Computed values

NiS6F2 (C2/m, no. 12), (111) face, F (out of SF) termination above Ni, F (out of SF) and S, from the bulk band edges
functional: DFT-HSE06
E_vac − E_CBM: 4.0 eV

ordered Mg0.25Hg0.25Cd0.5S (I-42m, no. 121), Al_{Mg} defect, at the chemical potential limit most favorable to the defect
functional: r²SCAN+rVV10 with HSE06 band edges
formation energy in the +1 charge state with the Fermi level at the valence band maximum: -1.56 eV
formation energy in the 0 charge state with the Fermi level at the valence band maximum: 0.63 eV
formation energy in the -1 charge state with the Fermi level at the valence band maximum: 3.61 eV

takedaite (Ca3B2O6), Cl_{O} defect, at the chemical potential limit most favorable to the defect
functional: r²SCAN with HSE06 band edges
formation energy with the Fermi level at midgap: 2.68 eV

LaTe2S (Cmcm, no. 63)
functional: r²SCAN+rVV10
nearest-neighbour La–S distance: 2.87 Å
d_NN(Te–Te): 3.01 Å

La3Ba2Si3O12F (P63/m, no. 176)
functional: DFT-r2SCAN
formation energy relative to the convex hull: 0.0 meV atom⁻¹
cohesive energy E_c: 6.63 eV per atom
ρ_calc: 5.18 g/cm3

GaSr2GeN (P21/m, no. 11), La_{Sr} defect, Wyckoff site 2e at 0.2, 0.25, 0.97, growth conditions giving the lowest defect formation energy
functional: r²SCAN with HSE06 band edges
formation energy with the Fermi level at midgap: 0.02 eV

InBa3Se4Br (I4/mcm, no. 140), F_{Se} defect
functional: r²SCAN+rVV10 with HSE06 band edges
remark: further charges may be stable
no-phonon line energy for hole trapping by the defect in charge state -1: 1.77 eV
Franck-Condon shift d_FC for capture of a hole by a center of charge -1: 0.83 eV
mean phonon energy E_ph for capture of a hole by the -1 charge state: 17 meV
S (Huang–Rhys, lower bound) for h⁺ capture at q = -1: 48.4
classical barrier ΔE_b for non-radiative hole capture in the -1 charge state: 0.27 eV
PL peak position for radiative hole capture by the -1 charge state: 0.95 eV

cubic CdS (F-43m, no. 216), In_{Cd} defect
functional: DFT-HSE06
remark: further charges may be stable
charge-state transition level (0/+1) referenced to the VBM: 2.08 eV
charge-state transition level (0/+1) under the CBM: 0.03 eV
expt.: CdS (P63mc): defect level below the conduction band 33.8 meV, or 0.0338 eV (for In, donor), defect level below the conduction band 33.8 meV (for In, donor, Cd site)

Al2Si2O7 (C2/m), F on O's site, site 2c at 0 0 0.5
functional: r²SCAN with HSE06 band edges
remark: further charges may be stable; The perfect crystal gains by a distortion that a defect or a carrier set off in another calculation, so it is probably unstable at 0 K, and these numbers are for the undistorted form
charge-state transition level (-1/+1) referenced to the VBM: 5.27 eV
charge-state transition level (-1/+1) under the CBM: 2.03 eV

tantalum tungsten sulfide TaWS4 (Cmm2, no. 35)
functional: r²SCAN+rVV10
layer thickness between outermost atomic planes: 3.12 Å
interlayer spacing in the crystal: 6.19 Å
shortest interlayer contact: 3.47 Å

pseudo-scheelite ReCsO4, (001) face, O termination above O and Re, from the bulk band edges
functional: DFT-r2SCAN
ionization potential: 8.1 eV

tantalum ruthenium arsenide TaRuAs (F-43m, no. 216), Va_{Ta} defect
functional: r²SCAN with HSE06 band edges
no-phonon line energy for hole trapping by the defect in charge state 0: 0.87 eV
Franck-Condon shift d_FC for capture of a hole by a center of charge 0: 0.18 eV
mean phonon energy E_ph for capture of a hole by the 0 charge state: 23 meV
S (Huang–Rhys, lower bound) for h⁺ capture at q = 0: 7.8
classical barrier ΔE_b for non-radiative hole capture in the 0 charge state: 0.66 eV
PL peak position for radiative hole capture by the 0 charge state: 0.69 eV

zincblende AlAs, (O_{As} + Te_{As}) complex
functional: DFT-r2SCAN
E_rel (lowest found at r = 5.68 Å, q = +2, zero at the nearest pair): -0.02 eV

C4H4CaO6 (C2/c), F on O's site, site 8f at 0.1 0.46 0.8, in equilibrium with the phases into which the crystal would decompose
functional: r²SCAN+rVV10 with HSE06 band edges
formation energy in the +1 charge state with the Fermi level at the valence band maximum: -1.01 eV
formation energy in the 0 charge state with the Fermi level at the valence band maximum: 2.13 eV
formation energy in the -1 charge state with the Fermi level at the valence band maximum: 4.25 eV

α-Si3N4, Fe_{i} defect
functional: r²SCAN with HSE06 band edges
remark: further charges may be stable
charge-state transition level (+1/+2) referenced to the VBM: 1.78 eV
charge-state transition level (+1/+2) under the CBM: 4.35 eV
charge-state transition level (-2/+1) referenced to the VBM: 4.77 eV
charge-state transition level (-2/+1) under the CBM: 1.37 eV

magnesium cadmium sulfide Mg2CdS3 (Fdd2, no. 43), Li_{Mg} defect, Wyckoff site 8a, (x, y, z) = (0, 0, 0.5), atomic chemical potentials minimizing the defect formation energy
functional: r²SCAN with HSE06 band edges
formation energy with the Fermi level at midgap: 0.35 eV